Simulation summary

| crystal | symmetry | functional | lowest q = 0 optical phonon frequency ν_opt (minus sign if imaginary) [cm-1] |
|---|---|---|---|
| Ag₂Cu₂In | R3̄m | PET-OMat-S (machine-learned potential) | 33.27 |
| Ca₆GaZn | I4/mmm | GGA-PBEsol | 55.57 |